Calculated properties

r2SCAN+U predicts that CdGaO5W [C2/c, No. 15] has a magnetization M of 0.1 μB/atom.
r²SCAN predicts that Mn5As [C2/m] has a magnetization M of 0.0 μB/atom.
r²SCAN gives Co4Ga9Sc11 [Cmmm, No. 65] a magnetization M of 0.0 μB/atom.
r²SCAN gives CrPd6V [P4/mmm, No. 123] a magnetization M of 0.0 μB/atom.
r²SCAN predicts that PdRh2Sn [I4/mmm, No. 139] has a magnetization M of 0.2 μB/atom.
r²SCAN predicts that FeRuZr2 [P4/mmm, No. 123] has a magnetization M of 0.0 μB/atom.
r2SCAN+U predicts that MnO24P6W3 [R3, No. 146] has a magnetization M of 0.2 μB/atom.
r²SCAN predicts that Fe2InPt8 [C2/m, No. 12] has a magnetization M of 0.8 μB/atom.
r2SCAN+U gives AgCuF3 [Pbam, No. 55] a magnetization M of 0.0 μB/atom.
r²SCAN predicts that Co5Ga6Ni [Cmmm, No. 65] has a magnetization M of 0.0 μB/atom.
r²SCAN gives Co2RhSn3 [Cmmm, No. 65] a magnetization M of 0.0 μB/atom.
r²SCAN predicts that Np3Si2 [P4/mbm, No. 127] has a magnetization M of 2.7 μB/atom.
r2SCAN+U gives F4NiSr [P2_1/c, No. 14] a magnetization M of 0.0 μB/atom.
r2SCAN+rVV10 gives Cl6CuTc [C2/m, No. 12] a magnetization M of 0.0 μB/atom.
r²SCAN predicts that LiPu4Tl5 [P4/mmm, No. 123] has a magnetization M of 0.0 μB/atom.
r²SCAN predicts that Fe3V13 [Amm2, No. 38] has a magnetization M of 0.1 μB/atom.
r2SCAN+rVV10 gives Te4TiV [C2/m, No. 12] a magnetization M of 0.0 μB/atom.
r²SCAN gives FeCo [C2/m] a magnetization M of 2.3 μB/atom. As measured, FeCo (Pm-3m) has a saturation moment per atom of 2.42 μB (ordered alloy).
r2SCAN+rVV10 gives Tl4Y3PuSe8 [R-3m] a magnetization M of 0.0 μB/atom.
r²SCAN predicts that Mg3Zr [Pm-3m, No. 221] has a magnetization M of 0.0 μB/atom.
r²SCAN predicts that Ga3N3Sc2V4 [C2/c, No. 15] has a magnetization M of 0.0 μB/atom.
r2SCAN+rVV10 predicts that HgNp2I6 [P-31m] has a magnetization M of 0.0 μB/atom.
r²SCAN predicts that Au4InZr5 [P4/mmm, No. 123] has a magnetization M of 0.0 μB/atom.
r2SCAN+U gives MnO8Ta2Zn2 [C2/c, No. 15] a magnetization M of 0.0 μB/atom.